Compound  Symmetry  Theory  Formation energy referenced to the P3̄m1 phases of CV₂ and CMo₂ [meV atom⁻¹]
CVMo  P2/m  RPA@r²SCAN  -25.59